Relaxed structures from a DFT study of the reaction Si-H* + Ge2H6 → Si-GeH3* + GeH4 (ligand exchange on a hydrogen-ended surface; GeH3 = germyl) on Si(100)-(2×1), with one H on each dimer atom

They can include metastable forms, forms that only their symmetry keeps from distorting, and reference structures, such as a clean host or a free molecule. Many lattices were held, and may come from another functional. Learned potentials proposed many of the starting structures, and made any amorphous part.

A slab (2 Ge, 30 H and 56 Si atoms), relaxed in r2SCAN+rVV10 with the first 32 atoms held:
88
Lattice="10.8715 0 0 0 10.8715 0 0 0 27.5" pbc="T T F"
H 0.806 0.806 6.006
H 6.239 0.804 6
H 1.912 1.912 6.006
H 7.35 1.914 6
H 3.524 3.524 6.006
H 8.957 3.522 6
H 4.63 4.63 6.006
H 10.068 4.632 6
H 0.804 6.239 6
H 6.242 6.242 6.006
H 7.348 7.348 6.006
H 1.914 7.35 6
H 3.522 8.957 6
H 8.959 8.959 6.006
H 4.632 10.068 6
H 10.066 10.066 6.006
Si 0 0 6.928
Si 5.436 0 6.928
Si 2.718 2.718 6.928
Si 8.154 2.718 6.928
Si 0 5.436 6.928
Si 5.436 5.436 6.928
Si 2.718 8.154 6.928
Si 8.154 8.154 6.928
Si 4.077 1.359 8.287
Si 9.513 1.359 8.287
Si 1.359 4.077 8.287
Si 6.795 4.077 8.287
Si 4.077 6.795 8.287
Si 9.513 6.795 8.287
Si 1.359 9.513 8.287
Si 6.795 9.513 8.287
Si 8.13 0.024 9.643
Si 5.46 2.694 9.643
Si 10.847 2.741 9.641
Si 8.177 5.412 9.641
Si 2.696 5.458 9.642
Si 0.023 8.131 9.642
Si 5.414 8.178 9.641
Si 2.743 10.849 9.641
Si 1.36 1.359 10.912
Si 4.078 4.076 10.916
Si 6.795 6.795 10.912
Si 9.512 9.513 10.916
Si 6.796 1.359 11.085
Si 9.507 4.071 11.08
Si 1.36 6.795 11.08
Si 4.083 9.518 11.079
Si 0.002 0.002 12.227
Si 2.718 2.715 12.228
Si 5.439 5.436 12.228
Si 8.151 8.153 12.227
Si 5.439 0.003 12.49
Si 8.151 2.715 12.491
Si 10.867 5.43 12.472
Si 2.724 8.159 12.471
Si 9.594 1.28 13.728
Si 3.998 1.437 13.729
Si 1.427 3.999 13.71
Si 6.717 4.156 13.729
Si 4.156 6.728 13.71
Si 9.435 6.862 13.71
Si 6.874 9.433 13.729
Si 1.293 9.591 13.71
Si 2.209 0.506 14.943
Si 0.51 2.212 14.942
Si 4.899 3.255 14.924
Si 3.205 4.951 14.919
Si 7.649 5.945 14.942
Si 5.943 7.644 14.943
Si 10.388 8.639 14.918
Si 8.692 10.335 14.923
H 8.031 2.59 16.247
H 2.578 0.124 16.337
H 5.578 0.137 16.341
H 0.14 2.595 16.336
H 5.229 2.924 16.341
H 2.833 5.32 16.317
H 8.033 5.576 16.336
H 5.561 8.012 16.337
H 10.758 8.268 16.316
H 8.365 10.665 16.34
Ge 7.679 2.246 17.697
Ge 5.989 0.529 17.763
H 8.955 1.777 18.396
H 7.183 3.521 18.378
H 4.741 1.021 18.495
H 6.512 10.148 18.465

A slab (2 Ge, 30 H and 56 Si atoms), relaxed in r2SCAN+rVV10 with the first 32 atoms held:
88
Lattice="10.8715 0 0 0 10.8715 0 0 0 27.5" pbc="T T F"
H 0.806 0.806 6.006
H 6.239 0.804 6
H 1.912 1.912 6.006
H 7.35 1.914 6
H 3.524 3.524 6.006
H 8.957 3.522 6
H 4.63 4.63 6.006
H 10.068 4.632 6
H 0.804 6.239 6
H 6.242 6.242 6.006
H 7.348 7.348 6.006
H 1.914 7.35 6
H 3.522 8.957 6
H 8.959 8.959 6.006
H 4.632 10.068 6
H 10.066 10.066 6.006
Si 0 0 6.928
Si 5.436 0 6.928
Si 2.718 2.718 6.928
Si 8.154 2.718 6.928
Si 0 5.436 6.928
Si 5.436 5.436 6.928
Si 2.718 8.154 6.928
Si 8.154 8.154 6.928
Si 4.077 1.359 8.287
Si 9.513 1.359 8.287
Si 1.359 4.077 8.287
Si 6.795 4.077 8.287
Si 4.077 6.795 8.287
Si 9.513 6.795 8.287
Si 1.359 9.513 8.287
Si 6.795 9.513 8.287
Si 8.132 0.024 9.643
Si 5.46 2.693 9.64
Si 10.849 2.741 9.644
Si 8.178 5.413 9.64
Si 2.694 5.46 9.642
Si 0.023 8.13 9.642
Si 5.413 8.178 9.642
Si 2.743 10.848 9.641
Si 1.363 1.359 10.915
Si 4.077 4.075 10.91
Si 6.795 6.793 10.912
Si 9.513 9.511 10.914
Si 6.797 1.361 11.081
Si 9.514 4.08 11.081
Si 1.358 6.796 11.082
Si 4.079 9.514 11.082
Si 2.72 2.719 12.23
Si 5.438 5.43 12.221
Si 8.149 8.156 12.228
Si 0.009 10.862 12.228
Si 5.435 0.008 12.483
Si 8.153 2.723 12.48
Si 10.87 5.439 12.485
Si 2.72 8.155 12.48
Si 9.598 1.285 13.705
Si 4.004 1.442 13.724
Si 1.435 4 13.721
Si 6.718 4.158 13.723
Si 4.155 6.713 13.705
Si 9.429 6.876 13.722
Si 6.853 9.431 13.722
Si 1.292 9.589 13.731
Si 2.222 0.511 14.945
Si 0.51 2.207 14.94
Si 4.929 3.231 14.944
Si 3.225 4.933 14.934
Si 7.639 5.95 14.944
Si 5.927 7.643 14.942
Si 10.376 8.654 14.946
Si 8.668 10.346 14.9
H 2.617 0.143 16.334
H 8.629 0.282 16.33
H 0.12 2.588 16.329
H 5.305 2.861 16.339
H 2.848 5.32 16.325
H 8.019 5.572 16.337
H 5.507 8.005 16.324
H 10.728 8.271 16.343
H 6.286 10.813 16.487
H 7.753 9.106 17.012
H 0.04 10.703 17.399
Ge 7.501 10.601 17.484
Ge 0.357 0.015 18.88
H 1.856 10.698 19.081
H 10.823 1.419 19.305
H 10.465 9.85 19.69

A slab (2 Ge, 30 H and 56 Si atoms), relaxed in r2SCAN+rVV10 with the first 32 atoms held:
88
Lattice="10.8715 0 0 0 10.8715 0 0 0 27.5" pbc="T T F"
H 0.806 0.806 6.005
H 6.239 0.804 6
H 1.912 1.912 6.005
H 7.35 1.914 6
H 3.524 3.524 6.005
H 8.957 3.522 6
H 4.63 4.63 6.005
H 10.068 4.632 6
H 0.804 6.239 6
H 6.242 6.242 6.005
H 7.348 7.348 6.005
H 1.914 7.35 6
H 3.522 8.957 6
H 8.959 8.959 6.005
H 4.632 10.068 6
H 10.066 10.066 6.005
Si 0 0 6.928
Si 5.436 0 6.928
Si 2.718 2.718 6.928
Si 8.154 2.718 6.928
Si 0 5.436 6.928
Si 5.436 5.436 6.928
Si 2.718 8.154 6.928
Si 8.154 8.154 6.928
Si 4.077 1.359 8.287
Si 9.513 1.359 8.287
Si 1.359 4.077 8.287
Si 6.795 4.077 8.287
Si 4.077 6.795 8.287
Si 9.513 6.795 8.287
Si 1.359 9.513 8.287
Si 6.795 9.513 8.287
Si 8.13 0.024 9.643
Si 5.46 2.694 9.643
Si 10.847 2.741 9.64
Si 8.177 5.411 9.64
Si 2.695 5.458 9.642
Si 0.023 8.131 9.642
Si 5.413 8.178 9.64
Si 2.742 10.849 9.64
Si 1.359 1.359 10.911
Si 4.077 4.076 10.915
Si 6.795 6.794 10.911
Si 9.512 9.513 10.915
Si 6.795 1.359 11.084
Si 9.507 4.071 11.08
Si 1.359 6.795 11.079
Si 4.082 9.518 11.079
Si 0 0.002 12.227
Si 2.717 2.715 12.226
Si 5.439 5.436 12.227
Si 8.151 8.152 12.226
Si 5.439 0.003 12.49
Si 8.151 2.714 12.491
Si 10.866 5.43 12.471
Si 2.724 8.159 12.471
Si 9.592 1.279 13.728
Si 3.997 1.437 13.727
Si 1.426 3.999 13.709
Si 6.716 4.156 13.728
Si 4.156 6.727 13.709
Si 9.435 6.861 13.709
Si 6.874 9.432 13.728
Si 1.292 9.59 13.708
Si 2.207 0.506 14.941
Si 0.509 2.211 14.941
Si 4.898 3.255 14.922
Si 3.203 4.951 14.917
Si 7.647 5.944 14.94
Si 5.943 7.643 14.942
Si 10.387 8.638 14.917
Si 8.691 10.333 14.924
H 2.575 0.124 16.336
H 5.563 0.123 16.317
H 0.139 2.593 16.335
H 8.005 2.579 16.263
H 5.225 2.926 16.339
H 2.832 5.322 16.315
H 8.029 5.576 16.335
H 5.562 8.008 16.338
H 10.759 8.267 16.315
H 8.36 10.662 16.34
Ge 5.941 0.517 17.748
Ge 7.646 2.224 17.708
H 4.68 1.026 18.446
H 8.918 1.744 18.406
H 7.155 3.497 18.397
H 6.438 10.136 18.469

A slab (2 Ge, 30 H and 56 Si atoms), relaxed in r2SCAN+rVV10 with the first 32 atoms held:
88
Lattice="10.8715 0 0 0 10.8715 0 0 0 27.5" pbc="T T F"
H 0.806 0.806 6.005
H 6.239 0.804 6
H 1.912 1.912 6.005
H 7.35 1.914 6
H 3.524 3.524 6.005
H 8.957 3.522 6
H 4.63 4.63 6.005
H 10.068 4.632 6
H 0.804 6.239 6
H 6.242 6.242 6.005
H 7.348 7.348 6.005
H 1.914 7.35 6
H 3.522 8.957 6
H 8.959 8.959 6.005
H 4.632 10.068 6
H 10.066 10.066 6.005
Si 0 0 6.928
Si 5.436 0 6.928
Si 2.718 2.718 6.928
Si 8.154 2.718 6.928
Si 0 5.436 6.928
Si 5.436 5.436 6.928
Si 2.718 8.154 6.928
Si 8.154 8.154 6.928
Si 4.077 1.359 8.287
Si 9.513 1.359 8.287
Si 1.359 4.077 8.287
Si 6.795 4.077 8.287
Si 4.077 6.795 8.287
Si 9.513 6.795 8.287
Si 1.359 9.513 8.287
Si 6.795 9.513 8.287
Si 8.13 0.024 9.643
Si 5.46 2.694 9.643
Si 10.847 2.741 9.641
Si 8.177 5.411 9.641
Si 2.695 5.458 9.642
Si 0.022 8.131 9.642
Si 5.413 8.178 9.64
Si 2.742 10.849 9.641
Si 1.359 1.359 10.912
Si 4.077 4.076 10.915
Si 6.795 6.795 10.911
Si 9.511 9.513 10.915
Si 6.795 1.359 11.085
Si 9.507 4.071 11.08
Si 1.359 6.795 11.08
Si 4.081 9.518 11.08
Si -0.001 0.002 12.228
Si 2.718 2.715 12.228
Si 5.438 5.436 12.227
Si 8.151 8.153 12.227
Si 5.438 0.003 12.489
Si 8.151 2.715 12.491
Si 10.866 5.431 12.472
Si 2.722 8.159 12.472
Si 9.591 1.28 13.729
Si 3.998 1.437 13.729
Si 1.427 3.999 13.71
Si 6.716 4.157 13.727
Si 4.156 6.727 13.709
Si 9.434 6.863 13.71
Si 6.873 9.433 13.727
Si 1.29 9.591 13.711
Si 2.208 0.506 14.942
Si 0.509 2.212 14.941
Si 4.901 3.254 14.923
Si 3.205 4.95 14.918
Si 7.647 5.945 14.941
Si 5.942 7.644 14.942
Si 10.383 8.641 14.92
Si 8.686 10.337 14.926
H 2.576 0.124 16.337
H 0.142 2.594 16.336
H 8.029 2.602 16.306
H 5.235 2.927 16.34
H 2.835 5.32 16.317
H 8.029 5.575 16.335
H 5.559 8.015 16.336
H 10.754 8.268 16.318
H 8.352 10.668 16.341
H 5.579 0.147 16.386
Ge 5.954 0.569 17.809
Ge 7.693 2.238 17.755
H 8.966 1.714 18.418
H 4.697 1.116 18.483
H 7.249 3.512 18.472
H 6.416 10.195 18.564

A slab (2 Ge, 30 H and 56 Si atoms), relaxed in r2SCAN+rVV10 with the first 32 atoms held:
88
Lattice="10.8715 0 0 0 10.8715 0 0 0 27.5" pbc="T T F"
H 0.806 0.806 6.005
H 6.239 0.804 6
H 1.912 1.912 6.005
H 7.35 1.914 6
H 3.524 3.524 6.005
H 8.957 3.522 6
H 4.63 4.63 6.005
H 10.068 4.632 6
H 0.804 6.239 6
H 6.242 6.242 6.005
H 7.348 7.348 6.005
H 1.914 7.35 6
H 3.522 8.957 6
H 8.959 8.959 6.005
H 4.632 10.068 6
H 10.066 10.066 6.005
Si 0 0 6.928
Si 5.436 0 6.928
Si 2.718 2.718 6.928
Si 8.154 2.718 6.928
Si 0 5.436 6.928
Si 5.436 5.436 6.928
Si 2.718 8.154 6.928
Si 8.154 8.154 6.928
Si 4.077 1.359 8.287
Si 9.513 1.359 8.287
Si 1.359 4.077 8.287
Si 6.795 4.077 8.287
Si 4.077 6.795 8.287
Si 9.513 6.795 8.287
Si 1.359 9.513 8.287
Si 6.795 9.513 8.287
Si 8.131 0.024 9.642
Si 5.462 2.694 9.641
Si 10.847 2.74 9.642
Si 8.178 5.409 9.64
Si 2.695 5.46 9.642
Si 0.023 8.133 9.642
Si 5.411 8.177 9.641
Si 2.738 10.848 9.642
Si 1.355 1.357 10.916
Si 4.08 4.077 10.91
Si 6.794 6.79 10.908
Si 9.514 9.516 10.917
Si 6.797 1.36 11.083
Si 9.51 4.073 11.083
Si 1.358 6.798 11.08
Si 4.073 9.513 11.079
Si 10.866 0.005 12.242
Si 2.723 2.716 12.218
Si 5.437 5.435 12.228
Si 8.155 8.146 12.217
Si 5.433 0.001 12.475
Si 8.153 2.717 12.492
Si 10.869 5.436 12.475
Si 2.715 8.157 12.484
Si 9.585 1.286 13.748
Si 4 1.437 13.716
Si 1.44 4.002 13.7
Si 6.716 4.154 13.726
Si 4.153 6.719 13.717
Si 9.434 6.868 13.715
Si 6.867 9.427 13.698
Si 1.28 9.592 13.729
Si 2.215 0.512 14.942
Si 0.522 2.224 14.936
Si 4.921 3.229 14.936
Si 3.219 4.931 14.929
Si 7.645 5.946 14.938
Si 5.943 7.648 14.931
Si 10.36 8.653 14.94
Si 8.648 10.343 14.927
H 2.602 0.141 16.335
H 0.187 2.657 16.324
H 5.283 2.856 16.334
H 2.834 5.304 16.322
H 8.022 5.578 16.334
H 5.571 8.035 16.324
H 10.727 8.273 16.335
H 8.214 10.668 16.318
H 8.28 2.592 16.409
H 10.726 0.215 17.36
Ge 8.266 2.337 17.917
H 6.882 1.81 18.293
Ge 9.947 0.736 18.567
H 8.487 3.672 18.626
H 9.291 10.411 19.254
H 0.072 1.371 19.535

A slab (2 Ge, 30 H and 56 Si atoms), relaxed in r2SCAN+rVV10 with the first 32 atoms held:
88
Lattice="10.8715 0 0 0 10.8715 0 0 0 27.5" pbc="T T F"
H 0.806 0.806 6.006
H 6.239 0.804 6
H 1.912 1.912 6.006
H 7.35 1.914 6
H 3.524 3.524 6.006
H 8.957 3.522 6
H 4.63 4.63 6.006
H 10.068 4.632 6
H 0.804 6.239 6
H 6.242 6.242 6.006
H 7.348 7.348 6.006
H 1.914 7.35 6
H 3.522 8.957 6
H 8.959 8.959 6.006
H 4.632 10.068 6
H 10.066 10.066 6.006
Si 0 0 6.928
Si 5.436 0 6.928
Si 2.718 2.718 6.928
Si 8.154 2.718 6.928
Si 0 5.436 6.928
Si 5.436 5.436 6.928
Si 2.718 8.154 6.928
Si 8.154 8.154 6.928
Si 4.077 1.359 8.287
Si 9.513 1.359 8.287
Si 1.359 4.077 8.287
Si 6.795 4.077 8.287
Si 4.077 6.795 8.287
Si 9.513 6.795 8.287
Si 1.359 9.513 8.287
Si 6.795 9.513 8.287
Si 8.13 0.024 9.644
Si 5.46 2.694 9.644
Si 10.848 2.74 9.641
Si 8.177 5.411 9.641
Si 2.696 5.458 9.642
Si 0.023 8.131 9.642
Si 5.414 8.178 9.641
Si 2.743 10.849 9.642
Si 1.36 1.359 10.913
Si 4.077 4.075 10.916
Si 6.795 6.794 10.912
Si 9.512 9.512 10.916
Si 6.796 1.359 11.086
Si 9.507 4.07 11.08
Si 1.359 6.794 11.08
Si 4.083 9.518 11.08
Si 0.001 0.001 12.228
Si 2.718 2.715 12.229
Si 5.439 5.436 12.228
Si 8.152 8.151 12.228
Si 5.44 0.003 12.491
Si 8.152 2.714 12.493
Si 10.867 5.429 12.472
Si 2.724 8.158 12.472
Si 9.593 1.278 13.73
Si 3.999 1.437 13.73
Si 1.427 3.998 13.712
Si 6.716 4.156 13.729
Si 4.156 6.727 13.711
Si 9.435 6.86 13.711
Si 6.874 9.431 13.729
Si 1.293 9.59 13.711
Si 2.21 0.505 14.943
Si 0.511 2.21 14.943
Si 4.9 3.255 14.926
Si 3.204 4.95 14.92
Si 7.648 5.945 14.943
Si 5.942 7.643 14.944
Si 10.387 8.638 14.919
Si 8.692 10.332 14.924
H 2.579 0.121 16.337
H 5.567 0.145 16.282
H 0.14 2.592 16.337
H 8.041 2.585 16.277
H 5.233 2.928 16.343
H 2.833 5.323 16.317
H 8.029 5.574 16.338
H 5.558 8.014 16.337
H 10.759 8.267 16.316
H 8.361 10.659 16.341
Ge 5.952 0.517 17.716
Ge 7.68 2.198 17.713
H 4.698 1.029 18.424
H 8.945 1.681 18.397
H 7.208 3.459 18.436
H 6.431 10.118 18.419

A slab (1 Ge, 26 H and 56 Si atoms), relaxed in r2SCAN+rVV10 with the first 32 atoms held:
83
Lattice="10.8715 0 0 0 10.8715 0 0 0 27.5" pbc="T T F"
H 0.806 0.806 6.005
H 6.239 0.804 6
H 1.912 1.912 6.005
H 7.35 1.914 6
H 3.524 3.524 6.005
H 8.957 3.522 6
H 4.63 4.63 6.005
H 10.068 4.632 6
H 0.804 6.239 6
H 6.242 6.242 6.005
H 7.348 7.348 6.005
H 1.914 7.35 6
H 3.522 8.957 6
H 8.959 8.959 6.005
H 4.632 10.068 6
H 10.066 10.066 6.005
Si 0 0 6.928
Si 5.436 0 6.928
Si 2.718 2.718 6.928
Si 8.154 2.718 6.928
Si 0 5.436 6.928
Si 5.436 5.436 6.928
Si 2.718 8.154 6.928
Si 8.154 8.154 6.928
Si 4.077 1.359 8.287
Si 9.513 1.359 8.287
Si 1.359 4.077 8.287
Si 6.795 4.077 8.287
Si 4.077 6.795 8.287
Si 9.513 6.795 8.287
Si 1.359 9.513 8.287
Si 6.795 9.513 8.287
Si 8.13 0.024 9.642
Si 5.459 2.695 9.641
Si 10.848 2.742 9.642
Si 8.177 5.411 9.64
Si 2.694 5.46 9.642
Si 0.023 8.13 9.641
Si 5.413 8.177 9.642
Si 2.742 10.848 9.641
Si 1.361 1.359 10.911
Si 4.077 4.077 10.913
Si 6.795 6.793 10.911
Si 9.512 9.512 10.913
Si 6.794 1.36 11.082
Si 9.511 4.075 11.081
Si 1.358 6.796 11.081
Si 4.078 9.514 11.082
Si 0.001 0.001 12.224
Si 2.718 2.718 12.227
Si 5.437 5.435 12.226
Si 8.153 8.151 12.225
Si 5.436 0.002 12.484
Si 8.151 2.718 12.483
Si 10.869 5.436 12.479
Si 2.718 8.156 12.48
Si 9.59 1.278 13.715
Si 3.999 1.438 13.723
Si 1.433 4.001 13.716
Si 6.715 4.155 13.722
Si 4.154 6.72 13.715
Si 9.433 6.87 13.719
Si 6.875 9.434 13.717
Si 1.283 9.593 13.717
Si 2.207 0.509 14.939
Si 0.504 2.212 14.935
Si 4.921 3.233 14.938
Si 3.22 4.935 14.932
Si 7.644 5.945 14.94
Si 5.941 7.648 14.937
Si 10.364 8.662 14.929
Si 8.662 10.363 14.941
H 2.581 0.13 16.334
H 0.127 2.594 16.328
H 5.287 2.868 16.338
H 2.844 5.312 16.326
H 8.022 5.567 16.334
H 5.558 8.025 16.33
H 10.739 8.29 16.326
Ge 8.072 0.074 17.163
H 6.948 1.112 17.154
H 9.272 0.669 17.898
H 7.593 9.718 17.937

A slab (1 Ge, 26 H and 56 Si atoms), relaxed in r2SCAN+rVV10 with the first 32 atoms held:
83
Lattice="10.8715 0 0 0 10.8715 0 0 0 27.5" pbc="T T F"
H 0.806 0.806 6.005
H 6.239 0.804 6
H 1.912 1.912 6.005
H 7.35 1.914 6
H 3.524 3.524 6.005
H 8.957 3.522 6
H 4.63 4.63 6.005
H 10.068 4.632 6
H 0.804 6.239 6
H 6.242 6.242 6.005
H 7.348 7.348 6.005
H 1.914 7.35 6
H 3.522 8.957 6
H 8.959 8.959 6.005
H 4.632 10.068 6
H 10.066 10.066 6.005
Si 0 0 6.928
Si 5.436 0 6.928
Si 2.718 2.718 6.928
Si 8.154 2.718 6.928
Si 0 5.436 6.928
Si 5.436 5.436 6.928
Si 2.718 8.154 6.928
Si 8.154 8.154 6.928
Si 4.077 1.359 8.287
Si 9.513 1.359 8.287
Si 1.359 4.077 8.287
Si 6.795 4.077 8.287
Si 4.077 6.795 8.287
Si 9.513 6.795 8.287
Si 1.359 9.513 8.287
Si 6.795 9.513 8.287
Si 8.13 0.024 9.642
Si 5.459 2.695 9.642
Si 10.848 2.741 9.642
Si 8.177 5.411 9.64
Si 2.694 5.459 9.642
Si 0.023 8.131 9.641
Si 5.412 8.178 9.642
Si 2.742 10.848 9.641
Si 1.361 1.36 10.912
Si 4.076 4.076 10.915
Si 6.794 6.792 10.91
Si 9.512 9.513 10.913
Si 6.794 1.36 11.082
Si 9.511 4.076 11.081
Si 1.358 6.795 11.081
Si 4.078 9.514 11.082
Si 0 0.002 12.225
Si 2.719 2.717 12.229
Si 5.435 5.436 12.228
Si 8.153 8.15 12.223
Si 5.436 0.002 12.484
Si 8.151 2.719 12.484
Si 10.869 5.436 12.48
Si 2.717 8.156 12.48
Si 9.589 1.281 13.717
Si 4 1.437 13.726
Si 1.433 4 13.717
Si 6.715 4.156 13.722
Si 4.153 6.721 13.717
Si 9.432 6.871 13.718
Si 6.875 9.433 13.713
Si 1.282 9.593 13.716
Si 2.207 0.509 14.939
Si 0.505 2.212 14.937
Si 4.921 3.234 14.94
Si 3.22 4.935 14.933
Si 7.644 5.945 14.939
Si 5.942 7.649 14.936
Si 10.363 8.663 14.929
Si 8.66 10.364 14.94
H 2.575 0.128 16.334
H 0.13 2.592 16.33
H 5.29 2.869 16.339
H 2.843 5.312 16.328
H 8.021 5.569 16.334
H 5.563 8.029 16.329
H 10.74 8.289 16.325
H 6.806 0.96 17.147
Ge 8.043 0.061 17.159
H 9.176 0.805 17.864
H 7.718 9.673 17.961

A slab (1 Ge, 26 H and 56 Si atoms), relaxed in r2SCAN+rVV10 with the first 32 atoms held:
83
Lattice="10.8715 0 0 0 10.8715 0 0 0 27.5" pbc="T T F"
H 0.806 0.806 6.006
H 6.239 0.804 6
H 1.912 1.912 6.006
H 7.35 1.914 6
H 3.524 3.524 6.006
H 8.957 3.522 6
H 4.63 4.63 6.006
H 10.068 4.632 6
H 0.804 6.239 6
H 6.242 6.242 6.006
H 7.348 7.348 6.006
H 1.914 7.35 6
H 3.522 8.957 6
H 8.959 8.959 6.006
H 4.632 10.068 6
H 10.066 10.066 6.006
Si 0 0 6.928
Si 5.436 0 6.928
Si 2.718 2.718 6.928
Si 8.154 2.718 6.928
Si 0 5.436 6.928
Si 5.436 5.436 6.928
Si 2.718 8.154 6.928
Si 8.154 8.154 6.928
Si 4.077 1.359 8.287
Si 9.513 1.359 8.287
Si 1.359 4.077 8.287
Si 6.795 4.077 8.287
Si 4.077 6.795 8.287
Si 9.513 6.795 8.287
Si 1.359 9.513 8.287
Si 6.795 9.513 8.287
Si 8.13 0.024 9.643
Si 5.459 2.695 9.642
Si 10.849 2.741 9.642
Si 8.178 5.411 9.641
Si 2.695 5.459 9.643
Si 0.023 8.131 9.642
Si 5.413 8.178 9.642
Si 2.742 10.849 9.642
Si 1.36 1.359 10.913
Si 4.076 4.076 10.914
Si 6.795 6.792 10.911
Si 9.512 9.512 10.915
Si 6.794 1.36 11.083
Si 9.511 4.075 11.082
Si 1.358 6.795 11.082
Si 4.077 9.514 11.082
Si 0.001 0 12.227
Si 2.718 2.717 12.229
Si 5.436 5.435 12.227
Si 8.152 8.151 12.225
Si 5.436 0.002 12.484
Si 8.152 2.718 12.485
Si 10.869 5.436 12.48
Si 2.718 8.156 12.481
Si 9.59 1.279 13.719
Si 3.999 1.438 13.725
Si 1.433 4 13.717
Si 6.716 4.155 13.724
Si 4.154 6.719 13.716
Si 9.432 6.87 13.72
Si 6.873 9.433 13.716
Si 1.283 9.592 13.721
Si 2.209 0.509 14.942
Si 0.505 2.211 14.939
Si 4.921 3.233 14.94
Si 3.22 4.934 14.933
Si 7.644 5.945 14.941
Si 5.941 7.647 14.938
Si 10.362 8.663 14.932
Si 8.658 10.363 14.943
H 2.584 0.13 16.336
H 0.129 2.594 16.331
H 5.286 2.869 16.34
H 2.843 5.312 16.327
H 8.022 5.568 16.336
H 5.557 8.024 16.33
H 10.736 8.289 16.329
H 6.951 1.134 17.15
Ge 8.051 0.071 17.163
H 9.256 0.631 17.918
H 7.535 9.719 17.918

A slab (1 Ge, 26 H and 56 Si atoms), relaxed in r2SCAN+rVV10 with the first 32 atoms held:
83
Lattice="10.8715 0 0 0 10.8715 0 0 0 27.5" pbc="T T F"
H 0.806 0.806 6.006
H 6.239 0.804 6
H 1.912 1.912 6.006
H 7.35 1.914 6
H 3.524 3.524 6.006
H 8.957 3.522 6
H 4.63 4.63 6.006
H 10.068 4.632 6
H 0.804 6.239 6
H 6.242 6.242 6.006
H 7.348 7.348 6.006
H 1.914 7.35 6
H 3.522 8.957 6
H 8.959 8.959 6.006
H 4.632 10.068 6
H 10.066 10.066 6.006
Si 0 0 6.928
Si 5.436 0 6.928
Si 2.718 2.718 6.928
Si 8.154 2.718 6.928
Si 0 5.436 6.928
Si 5.436 5.436 6.928
Si 2.718 8.154 6.928
Si 8.154 8.154 6.928
Si 4.077 1.359 8.287
Si 9.513 1.359 8.287
Si 1.359 4.077 8.287
Si 6.795 4.077 8.287
Si 4.077 6.795 8.287
Si 9.513 6.795 8.287
Si 1.359 9.513 8.287
Si 6.795 9.513 8.287
Si 8.13 0.024 9.642
Si 5.458 2.694 9.641
Si 10.848 2.742 9.643
Si 8.178 5.413 9.641
Si 2.694 5.459 9.643
Si 0.023 8.129 9.641
Si 5.414 8.177 9.642
Si 2.743 10.848 9.641
Si 1.362 1.36 10.913
Si 4.076 4.074 10.913
Si 6.796 6.793 10.913
Si 9.511 9.51 10.913
Si 6.794 1.361 11.081
Si 9.512 4.08 11.082
Si 1.357 6.795 11.082
Si 4.079 9.514 11.082
Si 2.718 2.718 12.232
Si 5.438 5.431 12.223
Si 8.15 8.156 12.232
Si 0.006 10.865 12.221
Si 5.433 0.008 12.485
Si 8.149 2.724 12.479
Si 10.868 5.439 12.487
Si 2.72 8.153 12.477
Si 9.592 1.284 13.699
Si 4.001 1.441 13.729
Si 1.433 4 13.723
Si 6.717 4.159 13.726
Si 4.155 6.714 13.707
Si 9.43 6.875 13.729
Si 6.854 9.432 13.724
Si 1.291 9.591 13.718
Si 2.211 0.508 14.942
Si 0.502 2.205 14.933
Si 4.928 3.231 14.946
Si 3.225 4.933 14.935
Si 7.639 5.95 14.949
Si 5.927 7.644 14.944
Si 10.38 8.662 14.939
Si 8.669 10.347 14.903
H 2.582 0.128 16.336
H 0.108 2.574 16.325
H 5.303 2.86 16.341
H 2.849 5.32 16.327
H 8.016 5.569 16.341
H 5.509 8.011 16.326
H 10.739 8.311 16.344
H 8.716 0.267 16.352
H 6.377 0.002 16.542
H 7.787 9.106 16.997
Ge 7.597 10.594 17.516
